First-principles data

The hydrogen–lithium complex (H_{i}–Li_{Zn}) in GaInO4Zn in P2/m (Ga and Zn ordered in rows, charge 0, atom: O with 2 Ga at 1.87 Å, 1 Li at 1.90 Å and 1 Zn at 2.29 Å, 1.9 Å from the defect) was studied in HSE06 ΔSCF on r2SCAN geometries (remark: such values missed their lab check), where its core-level O 1s binding-energy shift (relative to the same site in the perfect crystal) equals -0.46 eV and its core-level O 1s binding-energy shift (relative to the mean over O's sites in the perfect crystal) equals -0.19 eV.